Calculated properties

SiH3SiH2SiH2* → SiH3SiH2* + SiH2* on Si-terminated Mo3Si(110) | harmonic transition-state theory on RPBE//rev-vdW-DF2 (remark: an adsorbate has partly split; further bonds break past the saddle) | log10 k_fwd (s⁻¹) at 200 °C: 7.5 | log10 k_fwd (s⁻¹) at 300 °C: 8.3 | log10 k_fwd (s⁻¹) at 400 °C: 8.9 | log10 of the reverse rate coefficient in s⁻¹ per surface site at 300 °C, for unit coverages of the reacting species: 2.3
dissociation of adsorbed Mo(CO)6 into adsorbed Mo(CO)5 and CO on the Si-terminated (112) surface of tetragonal MoSi2 | harmonic transition-state theory on RPBE//rev-vdW-DF2 (remark: the reactant is unbound in this method, so this means little) | log10 k_fwd (s⁻¹) at 200 °C: 3.6 | log10 k_fwd (s⁻¹) at 300 °C: 5.1 | log10 k_fwd (s⁻¹) at 400 °C: 6.2
loss of a C atom from CHC* to the Ru(10-15) surface, leaving CH* + C* | harmonic transition-state theory on RPBE//rev-vdW-DF2 | log10 k_fwd (s⁻¹) at 200 °C: -0.9 | log10 k_fwd (s⁻¹) at 300 °C: 1.5 | log10 k_fwd (s⁻¹) at 400 °C: 3.2 | log10 of the reverse rate coefficient in s⁻¹ per surface site at 300 °C, for unit coverages of the reacting species: 3.0
the reaction CH3N(CH2)CH2* → CH3N(CH)CH2* + H* on Mo(110) | harmonic transition-state theory on r²SCAN+rVV10//rev-vdW-DF2 (remark: the same calculation in rev-vdW-DF2 missed its lab check on barriers) | log10 k_fwd (s⁻¹) at 200 °C: 7.3 | log10 k_fwd (s⁻¹) at 300 °C: 8.3 | log10 k_fwd (s⁻¹) at 400 °C: 9.1 | log10 of the reverse rate coefficient in s⁻¹ per surface site at 300 °C, for unit coverages of the reacting species: 3.6
the reaction BH2F* → BH2* + F* on Rh(111) | harmonic transition-state theory on rev-vdW-DF2 (remark: this method missed its lab check on barriers; the path may rise further; only an estimate, as no saddle converged) | log10 k_fwd (s⁻¹) at 200 °C: 12.2 | log10 k_fwd (s⁻¹) at 300 °C: 12.2 | log10 k_fwd (s⁻¹) at 400 °C: 12.2 | log10 of the reverse rate coefficient in s⁻¹ per surface site at 300 °C, for unit coverages of the reacting species: 8.6 | log10 of the reactive sticking coefficient at 300 °C: -0.8
surface dissociation step PH2* + * → PH* + H* on Co/Si-terminated CoSi(100) | harmonic transition-state theory on RPBE//rev-vdW-DF2 | log10 k_fwd (s⁻¹) at 200 °C: 10.5 | log10 k_fwd (s⁻¹) at 300 °C: 11.0 | log10 k_fwd (s⁻¹) at 400 °C: 11.3 | log10 of the reverse rate coefficient in s⁻¹ per surface site at 300 °C, for unit coverages of the reacting species: 10.3
CH3NH* → CH3* + NH* on Al-terminated Al3Ta(110) | harmonic transition-state theory on rev-vdW-DF2 (remark: this method missed its lab check on barriers; the program warned about an electronic state) | log10 k_fwd (s⁻¹) at 200 °C: -6.4 | log10 k_fwd (s⁻¹) at 300 °C: -2.7 | log10 k_fwd (s⁻¹) at 400 °C: -0.1 | log10 of the reverse rate coefficient in s⁻¹ per surface site at 300 °C, for unit coverages of the reacting species: -7.0
reaction H2O* → OH* + H* on Si-terminated CoSi2(111) precovered with 5.4 SiCl per nm², 1.12 nm² cell | harmonic transition-state theory on RPBE//rev-vdW-DF2 | log10 k_fwd (s⁻¹) at 200 °C: 9.6 | log10 k_fwd (s⁻¹) at 300 °C: 10.2 | log10 k_fwd (s⁻¹) at 400 °C: 10.6 | log10 of the reverse rate coefficient in s⁻¹ per surface site at 300 °C, for unit coverages of the reacting species: 5.3